DFT results

C8H4N2S2 (space group P2_1/c), pressure: 1.5 GPa by M08-SO => theoretical smallest direct gap 6.184 eV
Ba2MgAs2 (space group Cmc2_1) by r2SCAN0 => theoretical smallest direct gap 2.370 eV